r2SCAN+rVV10//rev-vdW-DF2 gives the reaction MoO2F* → MoOF* + O* on Mo(110) (remark: the same calculation in rev-vdW-DF2 missed its lab check) an activation barrier from the adsorbed reactant of 0.22 eV.

r2SCAN+rVV10//rev-vdW-DF2 predicts that Al(CH$_{3}$)$_{3}$_ads → Al(CH$_{3}$)$_{2}$_ads + CH$_{3}$_ads on the Ru(0001) slab (areal density of preadsorbed CH$_{3}$ = 5.9 nm⁻²) (surface cell area 1.02 nm²) (remark: the same calculation in rev-vdW-DF2 missed its lab check on clean surfaces' barriers; the layer rearranges into a higher form than its reference, and a lower one may exist) has an activation barrier from the adsorbed reactant of 0.37 eV and an energy of the transition state relative to the gas-phase reactant of -1.06 eV.